substitutional Sb at the Si dangling-bond site (three N neighbours) near the interface between Si₃N₄ and the polar faces of GaN, N-face (0001̄) GaN/a-Si₃N₄ interface 2, 5.1 Å into the Si₃N₄ by r2SCAN (remark: one site in one model; one charge is only metastable; the same calculation in HSE06 missed its lab check) => Fermi level position above the GaN VBM where the stable charge state changes between -1 and -2 2.78 eV